With mBJ, we obtain for Rb2CaMgSb2 (space group P-4m2) (on the lattice of Rb2CaMgBi2) (remark: doubtful) a hole mass (harmonic mean over directions) of 1.101 m_e.

Calculations on Zn2BeSeTe2 (space group P3m1) with r2SCAN meta-GGA yield a hole mass (harmonic mean over directions) of 0.279 m_e, a shear modulus (Hill average) of 31.50 GPa, a Young's modulus (Hill average) of 79.89 GPa, an elastic constant C11 of 103.8 GPa and an elastic constant C12 of 34.99 GPa.

Calculations on Ba3As2S8 (space group P-3m1) ((0001)-plane biaxial strain: -0.75%) with mBJ yield a hole mass (harmonic mean over directions) of 0.901 m_e and a median energy of the optical transitions of 6.919 eV.

With vdW-DF-cx, we obtain for InHg2RbTe4 (space group I222) (remark: doubtful) a hole mass (harmonic mean over directions) of 1.200 m_e.

Calculations on C6Cl4S4 (space group P21/c) with rVV10 (remark: doubtful) yield a hole mass (harmonic mean over directions) of 2.830 m_e.

With mTASK, we obtain for C6H14N8NiO2 (space group P21/c) (at 2 gigapascals) (remark: doubtful) a hole mass (harmonic mean over directions) of 6.609 m_e.

Calculations on BiLaRb2S4 (space group P2/m) with MS2 yield a hole mass (harmonic mean over directions) of 0.714 m_e.

With HLE17, we obtain for Pb4Ca2Se3S3 (space group P2/m) a hole mass (harmonic mean over directions) of 0.299 m_e.

With revTPSS, we obtain for GaAl2LuN4 (space group Cmmm) a hole mass (harmonic mean over directions) of 0.565 m_e.

Calculations on WMoZr6N12 (space group Cm) (+0.5% strain applied along the [010] axis) with GGA-PBEsol (remark: doubtful) yield a hole mass (harmonic mean over directions) of 1.628 m_e.

With rev-vdW-DF2, we obtain for calcium bromide chloride (space group Cmmm) a hole mass (harmonic mean over directions) of 2.030 m_e.

Calculations on NaSb (space group P21/c) with revTPSS yield a hole mass (harmonic mean over directions) of 0.700 m_e.

With AM05, we obtain for Ga2SSe2 (space group C2/m) (remark: doubtful: the gap is so narrow that the bands may be inverted) a hole mass (harmonic mean over directions) of 0.525 m_e.

With r2SCAN meta-GGA, we obtain for MgSr2S3 (space group P-3m1) a hole mass (harmonic mean over directions) of 0.552 m_e, a shear modulus (Hill average) of 33.36 GPa, a Young's modulus (Hill average) of 84.26 GPa, an elastic constant C11 of 95.79 GPa and an elastic constant C12 of 41.90 GPa.

Calculations on BiGa2AlN4 (space group Aem2) with GGA-PBEsol (remark: doubtful: it relaxed to a cell whose proportions differ from the given one's by over 8%) yield a hole mass (harmonic mean over directions) of 1.366 m_e and an energy relative to the I-4 order of 1.407 meV/atom.

Calculations on BaSrAg2O8 (space group P1) with r2SCAN meta-GGA (remark: doubtful) yield a hole mass (harmonic mean over directions) of 3.204 m_e.

Measurements on CuAlS2 (I-42d) find a hole mass of 1.1 m_e (single crystal, heavy holes, topmost valence band V1, from exciton translation mass 1.0-1.3, exciton reflectivity analysis). With GGA-PBEsol, we obtain for copper aluminum disulfide (space group P42/m) a hole mass (harmonic mean over directions) of 0.990 m_e, a shear modulus (Hill average) of 7.61 GPa, a Young's modulus (Hill average) of 19.25 GPa, an elastic constant C11 of 20.09 GPa and an elastic constant C12 of 6.39 GPa.

With HSE06 hybrid DFT, we obtain for MnLiKO2 (space group C2/m) (FM state) (remark: doubtful) a hole mass (harmonic mean over directions) of 1.381 m_e.

In the lab, unstrained CdSiP2 (chalcopyrite, I-42d) shows a hole mass of 0.7 m_e. With r2SCAN meta-GGA, we obtain for chalcopyrite cadmium silicon phosphide (-0.8% strain applied along the [110] axis) a hole mass (harmonic mean over directions) of 0.298 m_e, an energy relative to the unstrained cell of 0.455 meV/atom and a uniaxial stress, positive in tension of -0.866 GPa.

With SCAN, we obtain for Ti2SnPb3O9 (space group P4/mmm) (at 1.5 gigapascals) (remark: doubtful) a hole mass (harmonic mean over directions) of 0.498 m_e.

Calculations on CS14 (space group R-3m) (at 1.5 GPa) with r2SCAN+D3(BJ) yield a hole mass (harmonic mean over directions) of 2.489 m_e.

Calculations on RbSbSeTe (space group R3m) (on the lattice of KSbSeTe) with HSE06 hybrid DFT (remark: doubtful) yield a hole mass (harmonic mean over directions) of 0.576 m_e.

Calculations on Ni2Sc2O7 (space group Fd-3m) with r2SCAN meta-GGA yield a hole mass (harmonic mean over directions) of 1.412 m_e.

With SCAN, we obtain for Ag3P11 (space group Cm) (-4.5% biaxial strain parallel to (001), zero out-of-plane strain) a hole mass (harmonic mean over directions) of 0.316 m_e.

Calculations on ScMgNO (space group Pbcm) with HSE06 hybrid DFT (remark: doubtful) yield a hole mass (harmonic mean over directions) of 0.495 m_e.

With GGA-PBEsol, we obtain for InCd2LiSe4 (space group I-42m) ((001)-plane biaxial strain: +1.5%) a hole mass (harmonic mean over directions) of 0.329 m_e, an energy relative to the unstrained cell of 1.313 meV/atom and a mean in-plane stress, positive in tension of 0.526 GPa.

With r2SCAN meta-GGA, we obtain for Ga2AuAgSe4 (space group I-4) (remark: doubtful: the gap is so narrow that the bands may be inverted) a hole mass (harmonic mean over directions) of 0.084 m_e.

With HSE06 hybrid DFT, we obtain for Hf6N6TeS2 (space group P-31m) (remark: doubtful) a hole mass (harmonic mean over directions) of 0.508 m_e.

With r2SCAN meta-GGA, we obtain for IrNbBa2O6 (space group Fm-3m) (remark: doubtful) a hole mass (harmonic mean over directions) of 1.764 m_e.

With MS1, we obtain for ytterbium oxychloride (space group R-3m) (-1% strain applied along the [11-20] axis) (remark: 4f levels left out) a hole mass (harmonic mean over directions) of 2.209 m_e.

With rev-vdW-DF2, we obtain for Al3InP3Sb (space group Pmm2) (+1% strain applied along the [001] axis) (remark: doubtful) a hole mass (harmonic mean over directions) of 0.243 m_e.

Calculations on CdKCO3Cl (space group P-6m2) with SCAN (remark: doubtful) yield a hole mass (harmonic mean over directions) of 5.080 m_e.